According to ωB97M-V/SMD//B3LYP-D4, the cleavage of the Ge–O bond by aqueous F⁻ in the Ge(OH)F2-OGe(OH)3 cluster model of GeO2 (plus 3 explicit H2O, etchant conc. 1 M, proceeding associatively) (remark: this method missed its lab check) has a ΔE_el(separated reactants → reactant complex) of -81.6 kJ mol⁻¹, an E_el(TS1, Ge-F formation) − E_el(separated reactants) of -73.6 kJ mol⁻¹, a first-intermediate (adduct) electronic energy relative to the free reactants of -133.8 kJ mol⁻¹, a TS2 electronic energy referenced to the free reactants (Ge-O bond-forming step) of -114.7 kJ mol⁻¹, an electronic energy of the second intermediate (adduct) relative to the isolated reactants of -135.1 kJ mol⁻¹ and a third transition-state electronic energy for 3 hydrogen transfers, referenced to infinitely separated reactants of -97.2 kJ mol⁻¹.

According to ωB97M-V/SMD//B3LYP-D4, the breaking of the Si-Ge bond in a cluster model of SiGe, Si(GeH3)F2-GeH3, on reaction with OH⁻ in the aqueous phase (plus 3 explicit H2O, etchant conc. 1 M, proceeding associatively) (remark: this method missed its lab check) has a ΔE_el(separated reactants → reactant complex) of -24.5 kJ mol⁻¹, an electronic energy of TS1 (Si–O bond formation and 2 H transfers) relative to the separated reactants of -22.4 kJ mol⁻¹, a first-intermediate (adduct) electronic energy relative to the free reactants of -130.2 kJ mol⁻¹, an electronic energy ΔE of the second TS (rupture of the Si–Ge bond) measured from the separated reactants of -102.6 kJ mol⁻¹, an INT2 electronic energy relative to infinitely separated reactants (bond broken, new substituent on the central atom) of -110.7 kJ mol⁻¹ and an electronic energy of TS3 (H transfer) relative to the separated reactants of -91.7 kJ mol⁻¹.

According to ωB97M-V/SMD//B3LYP-D4, the aqueous cleavage of the Si-O bond of Si(OH)3-OSi(OH)3 (a cluster model of SiO2) by HF2⁻ (3 further explicit waters, etchant at 1 mol/L, associative path) (remark: this method missed its lab check) has a ΔE_el(separated reactants → reactant complex) of -82.9 kJ mol⁻¹, a TS1 electronic energy relative to infinitely separated reactants (Si-F bond forming, H transferring) of -40.7 kJ mol⁻¹, a first-intermediate (adduct) electronic energy relative to the free reactants of -66.3 kJ mol⁻¹, an electronic energy of the second transition state (hydrogen transfer) with respect to the isolated reactants of -60.7 kJ mol⁻¹, an electronic energy of the second intermediate (adduct) relative to the isolated reactants of -60.2 kJ mol⁻¹ and an electronic energy of TS3 (Si-O bond cleavage) relative to the separated reactants of -49.3 kJ mol⁻¹.

At the ωB97M-V/SMD//B3LYP-D4 level, the aqueous cleavage of the V-O bond of VO(OH)2-OVO(OH)2 (a cluster model of V2O5) by acid hydrolysis with H3O⁺ (3 further explicit waters, etchant at 1 mol/L, hydrolysis) (remark: this method missed its lab check; probably too high, as the hydronium must stay beside the bond; includes the metal's uptake of water; the metal may hold too few waters; forms with a further bridge, which can be much lower, were left out) shows a ΔE_el(separated reactants → reactant complex) of -36.8 kJ mol⁻¹, an electronic energy of the V–O bond-breaking TS with respect to the isolated reactants of 0.3 kJ mol⁻¹ and an electronic energy of the post-reaction complex with respect to the separated reactants of -20.4 kJ mol⁻¹.

At the ωB97M-V/SMD//B3LYP-D4 level, Si–O bond cleavage in Si(OH)3-OGa(OH)2(H2O) (gallium silicate cluster model) by HF with H3O⁺ in aqueous solution (microsolvated by 3 additional H2O, c(preassociated etchant) = 1 mol/L, associative path) (remark: this method missed its lab check; includes the metal's uptake of water; the metal may hold too few waters; forms with a further bridge, which can be much lower, were left out) shows a ΔE_el(separated reactants → reactant complex) of -99.8 kJ mol⁻¹, a TS1 electronic energy relative to infinitely separated reactants (Si-F bond forming, H transferring) of -60.9 kJ mol⁻¹, a first-intermediate (adduct) electronic energy relative to the free reactants of -77.1 kJ mol⁻¹, an electronic energy of TS2 (2 H transfers) relative to the separated reactants of -68.7 kJ mol⁻¹, an electronic energy of the second intermediate (adduct) relative to the isolated reactants of -90.5 kJ mol⁻¹ and a third transition-state electronic energy for 2 hydrogen transfers, referenced to infinitely separated reactants of -65.3 kJ mol⁻¹.

According to ωB97M-V/SMD//B3LYP-D4, the ethylenediamine-assisted reaction Si(OSiH3)(OH)2-OSiH3 + H2O (aq, Si-O cleavage, SiO2 cluster model) (plus 3 explicit H2O, etchant conc. 1 M, proceeding associatively) (remark: this method missed its lab check) has a ΔE_el(separated reactants → reactant complex) of -70.9 kJ mol⁻¹, an electronic energy of TS1 (Si–O bond formation and 2 H transfers) relative to the separated reactants of -27.5 kJ mol⁻¹, an electronic energy change on forming the intermediate adduct from the isolated reactants of -65.0 kJ mol⁻¹, an electronic energy ΔE of the second TS (rupture of the Si–O bond) measured from the separated reactants of -32.4 kJ mol⁻¹ and an electronic energy of the post-reaction complex with respect to the separated reactants of -64.5 kJ mol⁻¹.

At the ωB97M-V/SMD//B3LYP-D4 level, Si–Cl bond cleavage by HF2⁻ in aqueous solution in the Si(OSiH3)(OH)2-Cl cluster model of SiO2 with residual Cl (plus 3 explicit H2O, etchant conc. 1 M, proceeding associatively) (remark: this method missed its lab check) shows a ΔE_el(separated reactants → reactant complex) of -58.2 kJ mol⁻¹, an E_el(TS1, Si-F formation) − E_el(separated reactants) of -40.5 kJ mol⁻¹, an electronic energy change on forming the intermediate adduct from the isolated reactants of -75.0 kJ mol⁻¹, an electronic energy ΔE of the second TS (rupture of the Si–Cl bond) measured from the separated reactants of -68.3 kJ mol⁻¹ and an electronic energy of the post-reaction complex with respect to the separated reactants of -124.0 kJ mol⁻¹.

At the ωB97M-V/SMD//B3LYP-D4 level, the aqueous cleavage of the Si-N bond of Si(OH)2-NH in the ring Si(OH)2NH(SiH2NH)3 (a cluster model of silicon nitride) by F⁻ (plus 3 explicit H2O, etchant conc. 1 M, proceeding associatively) (remark: this method missed its lab check) shows a ΔE_el(separated reactants → reactant complex) of -58.2 kJ mol⁻¹, an E_el(TS1, Si-F formation) − E_el(separated reactants) of -47.7 kJ mol⁻¹, a first-intermediate (adduct) electronic energy relative to the free reactants of -58.7 kJ mol⁻¹, an electronic energy of the second transition state (hydrogen transfer) with respect to the isolated reactants of -3.4 kJ mol⁻¹, an electronic energy of the second intermediate (adduct) relative to the isolated reactants of -3.5 kJ mol⁻¹ and an electronic energy ΔE of the third reaction intermediate (adduct) measured from the separated reactants of -6.3 kJ mol⁻¹.

According to ωB97M-V/SMD//B3LYP-D4, the aqueous oxidation of the Si-Si bond of SiH3-SiH3 (a cluster model of silicon) by H2SO5 (concerted oxidation pathway, 3 extra explicit waters, 1 mol L⁻¹ pre-associated etchant) (remark: this method missed its lab check) has a ΔE_el(separated reactants → reactant complex) of -15.1 kJ mol⁻¹, an electronic energy of the transition state relative to the separated reactants (2 Si-O bonds form, Si-Si breaks, O-O breaks and 2 H transfers) of 94.2 kJ/mol and an electronic energy of the post-reaction complex with respect to the separated reactants of -532.9 kJ mol⁻¹.

According to ωB97M-V/SMD//B3LYP-D4, the aqueous hydrolysis of the Si-N bond of SiF3-NHSiH3 (Si3N4 cluster model) assisted by F⁻ (plus 3 explicit H2O, etchant conc. 1 M, proceeding associatively) (remark: this method missed its lab check) has a ΔE_el(separated reactants → reactant complex) of -36.5 kJ mol⁻¹, an E_el(TS1, Si-F formation) − E_el(separated reactants) of -33.0 kJ mol⁻¹, a first-intermediate (adduct) electronic energy relative to the free reactants of -106.0 kJ mol⁻¹, a TS2 electronic energy referenced to the free reactants (Si-O bond-forming step) of -72.9 kJ mol⁻¹, an electronic energy of the second intermediate (adduct) relative to the isolated reactants of -84.8 kJ mol⁻¹ and a third transition-state electronic energy for 2 hydrogen transfers, referenced to infinitely separated reactants of -61.9 kJ mol⁻¹.

According to ωB97M-V/SMD//B3LYP-D4, the Si–O bond-breaking reaction of H3PO4 with the titanium silicate cluster Si(OH)3-OTi(OH)3 in water (plus 3 explicit H2O, etchant conc. 1 M, proceeding associatively) (remark: this method missed its lab check; includes the metal's uptake of water; the metal may hold too few waters; forms with a further bridge, which can be much lower, were left out) has a ΔE_el(separated reactants → reactant complex) of -71.4 kJ mol⁻¹, an E_el(TS1, Si-O formation) − E_el(separated reactants) of -23.7 kJ mol⁻¹, a first-intermediate (adduct) electronic energy relative to the free reactants of -30.7 kJ mol⁻¹, an electronic energy of the second transition state (hydrogen transfer) with respect to the isolated reactants of -1.1 kJ mol⁻¹, an electronic energy of the second intermediate (adduct) relative to the isolated reactants of -26.6 kJ mol⁻¹ and an electronic energy change from the separated reactants to the third transition state, in which the Si–O bond is cleaved and H is transferred of -6.4 kJ mol⁻¹.

At the ωB97M-V/SMD//B3LYP-D4 level, oxidative attack of HO2⁻ on the Ge–H bond of the germanium model cluster Ge(GeH3)2(OH)-H in water (etchant conc. 1 M, single-step oxidation, 3 added explicit H₂O) (remark: this method missed its lab check) shows a ΔE_el(separated reactants → reactant complex) of -41.5 kJ mol⁻¹ and an electronic energy of the post-reaction complex with respect to the separated reactants of -425.4 kJ mol⁻¹.

According to ωB97M-V/SMD//B3LYP-D4, the cleavage of the Si-N bond in Si(NHSiH3)(NH2)2-NH2 (a Si3N4 model cluster) by aqueous F⁻ (plus 3 explicit H2O, etchant conc. 1 M, proceeding associatively) (remark: this method missed its lab check) has a ΔE_el(separated reactants → reactant complex) of -42.1 kJ mol⁻¹, an E_el(TS1, Si-F formation) − E_el(separated reactants) of -7.2 kJ mol⁻¹, a first-intermediate (adduct) electronic energy relative to the free reactants of -34.4 kJ mol⁻¹, an electronic energy of the second transition state (hydrogen transfer) with respect to the isolated reactants of -21.5 kJ mol⁻¹, an electronic energy of the second intermediate (adduct) relative to the isolated reactants of -42.8 kJ mol⁻¹ and an electronic energy of TS3 (Si-N bond cleavage) relative to the separated reactants of -9.1 kJ mol⁻¹.

According to ωB97M-V/SMD//B3LYP-D4, the aqueous cleavage of the Ga-O bond of Ga(OH)2(H2O)-OZn(OH)(H2O)2 (a cluster model of an oxide of In, Ga, Zn or Sn, such as IGZO or ITO) by F⁻ (3 additional explicit H₂O, etchant at 1 mol L⁻¹, path starting with binding of the new group at the metal center) (remark: this method missed its lab check; includes the metal's uptake of water; the metal may hold too few waters; forms with a further bridge, which can be much lower, were left out) has a ΔE_el(separated reactants → reactant complex) of -80.5 kJ mol⁻¹, an E_el(TS1, Ga-F formation) − E_el(separated reactants) of -59.2 kJ mol⁻¹, an electronic energy change from separated reactants to the intermediate in which the metal has gained a ligand other than water and the bond is still intact of -78.4 kJ mol⁻¹, an electronic energy ΔE of the second TS (rupture of the Ga–O bond) measured from the separated reactants of -50.2 kJ mol⁻¹ and an electronic energy of the post-reaction complex with respect to the separated reactants of -63.7 kJ mol⁻¹.

According to ωB97M-V/SMD//B3LYP-D4, the aqueous cleavage of the Si-O bond of Si(OH)F2-OSiH3 (a cluster model of SiO2) by NH2O⁻ (3 further explicit waters, etchant at 1 mol/L, associative path) (remark: this method missed its lab check) has a ΔE_el(separated reactants → reactant complex) of -108.6 kJ mol⁻¹, an electronic energy of TS1 (Si–O bond formation and 2 H transfers) relative to the separated reactants of -65.6 kJ mol⁻¹, a first-intermediate (adduct) electronic energy relative to the free reactants of -148.0 kJ mol⁻¹, a TS2 electronic energy referenced to the free reactants (Si-O bond-forming step) of -94.8 kJ mol⁻¹, an electronic energy of the second intermediate (adduct) relative to the isolated reactants of -113.3 kJ mol⁻¹ and an electronic energy of TS3 (Si-O bond cleavage) relative to the separated reactants of -69.5 kJ mol⁻¹.

At the ωB97M-V/SMD//B3LYP-D4 level, the hydrolytic cleavage of the Si-Si bond of SiH(SiH3)F-SiH3 in liquid water (cluster model for Si) (extra explicit H2O: 3, medium: pure water, mechanism: associative) (remark: this method missed its lab check) shows a ΔE_el(separated reactants → reactant complex) of -29.5 kJ mol⁻¹, an electronic energy of TS1 (Si–O bond formation and 2 H transfers) relative to the separated reactants of 19.5 kJ mol⁻¹, an electronic energy change on forming the intermediate adduct from the isolated reactants of 19.0 kJ mol⁻¹, an electronic energy of the second transition state relative to the separated reactants (Si-Si breaks and 2 H transfers) of 58.9 kJ/mol and an electronic energy of the post-reaction complex with respect to the separated reactants of -121.1 kJ mol⁻¹.

According to ωB97M-V/SMD//B3LYP-D4, the Ga-P hydrolysis step in acidic wet etching of GaP (modeled by the Ga(OH)2(H2O)-PH2 cluster) with aqueous H3O⁺ (2 additional explicit water molecules, 1 M etchant, hydrolysis) (remark: this method missed its lab check; includes the metal's uptake of water; the metal may hold too few waters) has a ΔE_el(separated reactants → reactant complex) of -88.2 kJ mol⁻¹, an electronic energy of the first transition state relative to the separated reactants (3 H transfers) of -10.3 kJ/mol and an electronic energy of the post-reaction complex with respect to the separated reactants of -63.7 kJ mol⁻¹.

At the ωB97M-V/SMD//B3LYP-D4 level, the aqueous cleavage of the Si-Si bond of SiH2(OH)-Si(SiH3)2GeH3 (a cluster model of SiGe) by OH⁻ (3 further explicit waters, etchant at 1 mol/L, associative path) (remark: this method missed its lab check) shows a ΔE_el(separated reactants → reactant complex) of -82.9 kJ mol⁻¹, an E_el(TS1, Si-O formation) − E_el(separated reactants) of -34.2 kJ mol⁻¹, a first-intermediate (adduct) electronic energy relative to the free reactants of -79.4 kJ mol⁻¹, a ΔE_el(TS2, Si–Si cleavage) vs. separated reactants of -78.9 kJ mol⁻¹, an INT2 electronic energy relative to infinitely separated reactants (bond broken, new substituent on the central atom) of -120.5 kJ mol⁻¹ and an electronic energy of TS3 (H transfer) relative to the separated reactants of -85.4 kJ mol⁻¹.

At the ωB97M-V/SMD//B3LYP-D4 level, the aqueous oxidation of the Si-Si bond of SiF-Si at a corner of a ten-atom cage cut from silicon and capped with H, as on a (111) face (a cluster model of silicon) by H2O2 (3 further explicit waters, etchant at 1 mol/L, multistep oxidation) (remark: this method missed its lab check) shows a ΔE_el(separated reactants → reactant complex) of -23.2 kJ mol⁻¹, a TS1 electronic energy relative to infinitely separated reactants (Si-O bond forming, H transferring) of 17.1 kJ mol⁻¹, an electronic energy change on forming the intermediate adduct from the isolated reactants of 16.2 kJ mol⁻¹, an electronic energy of the second transition state relative to the separated reactants (Si-O forms, Si-Si breaks, O-O breaks and 2 H transfers) of 32.3 kJ/mol and an electronic energy of the post-reaction complex with respect to the separated reactants of -532.4 kJ mol⁻¹.

According to ωB97M-V/SMD//B3LYP-D4, aqueous-phase NH2O⁻ attack cleaving the B–O linkage of a B(OH)2-OSi(OH)3 cluster representing borosilicate glass (plus 3 explicit H2O, etchant conc. 1 M, proceeding associatively) (remark: this method missed its lab check) has a ΔE_el(separated reactants → reactant complex) of -103.5 kJ mol⁻¹, an E_el(TS1, B-O formation) − E_el(separated reactants) of -81.7 kJ mol⁻¹, an electronic energy change on forming the intermediate adduct from the isolated reactants of -120.2 kJ mol⁻¹, an electronic energy ΔE of the second TS (rupture of the B–O bond) measured from the separated reactants of -72.7 kJ mol⁻¹ and an electronic energy of the post-reaction complex with respect to the separated reactants of -83.8 kJ mol⁻¹.

According to ωB97M-V/SMD//B3LYP-D4, Si–H bond scission by HCl(aq) in the Si(SiH3)3–H cluster model of Si (direct mechanism with no adduct intermediate, 3 additional explicit waters, preformed etchant complex at 1 mol/L) (remark: this method missed its lab check) has a ΔE_el(separated reactants → reactant complex) of -27.8 kJ mol⁻¹, an electronic energy of the transition state relative to the separated reactants (Si-Cl forms, Si-H breaks and H transfer) of 65.7 kJ/mol and an electronic energy of the post-reaction complex with respect to the separated reactants of -39.5 kJ mol⁻¹.

According to ωB97M-V/SMD//B3LYP-D4, the aqueous cleavage of the Si-Si bond of SiH(NH2)2-SiH3 (a cluster model of silicon-rich nitride) by HF2⁻ (plus 3 explicit H2O, etchant conc. 1 M, proceeding associatively) (remark: this method missed its lab check) has a ΔE_el(separated reactants → reactant complex) of -36.8 kJ mol⁻¹, an E_el(TS1, Si-F formation) − E_el(separated reactants) of -40.4 kJ mol⁻¹, a first-intermediate (adduct) electronic energy relative to the free reactants of -98.6 kJ mol⁻¹, a TS2 electronic energy referenced to the free reactants (Si-F bond-forming step) of -55.6 kJ mol⁻¹, an electronic energy of the second intermediate (adduct) relative to the isolated reactants of -82.9 kJ mol⁻¹ and an electronic energy of the third transition state relative to the separated reactants (Si-Si breaks) of -60.3 kJ/mol.

According to ωB97M-V/SMD//B3LYP-D4, the aqueous reaction Si(NH2)2(OH)-NHSiH3 + OH⁻ (Si–N scission, SiN_x cluster model) (plus 3 explicit H2O, etchant conc. 1 M, proceeding associatively) (remark: this method missed its lab check) has a ΔE_el(separated reactants → reactant complex) of -71.0 kJ mol⁻¹, an E_el(TS1, Si-O formation) − E_el(separated reactants) of -15.8 kJ mol⁻¹, a first-intermediate (adduct) electronic energy relative to the free reactants of -62.4 kJ mol⁻¹, an electronic energy of the second transition state (hydrogen transfer) with respect to the isolated reactants of -22.6 kJ mol⁻¹, an electronic energy of the second intermediate (adduct) relative to the isolated reactants of -32.4 kJ mol⁻¹ and an electronic energy of TS3 (Si-N bond cleavage) relative to the separated reactants of -24.9 kJ mol⁻¹.

According to ωB97M-V/SMD//B3LYP-D4, the aqueous cleavage of the Si-O bond of SiF2-O in the ring SiF2O(SiH2O)3 (a cluster model of SiO2) by HF2⁻ (3 further explicit waters, etchant at 1 mol/L, associative path) (remark: this method missed its lab check) has a ΔE_el(separated reactants → reactant complex) of -49.5 kJ mol⁻¹, an E_el(TS1, Si-F formation) − E_el(separated reactants) of -50.3 kJ mol⁻¹, a first-intermediate (adduct) electronic energy relative to the free reactants of -84.3 kJ mol⁻¹, an electronic energy of the second transition state relative to the separated reactants (Si-F forms and 2 H transfers) of -59.2 kJ/mol, an electronic energy of the second intermediate (adduct) relative to the isolated reactants of -96.9 kJ mol⁻¹ and an electronic energy of TS3 (H transfer) relative to the separated reactants of -96.4 kJ mol⁻¹.